Simulation summary

Task: estimate the r²SCAN result for Ca12Ni2Sn3 in I4/mmm, #139.
Answer: density 3.08 g/cm³, energy above competing phases 58 meV/atom, cohesive energy 2.97 eV/atom and states at Fermi level 0.29 per eV per atom

Task: estimate the HSE06 result for KFeO2 in P3121.
Answer: computed least direct gap 4.48 eV and density 3.30 g/cm³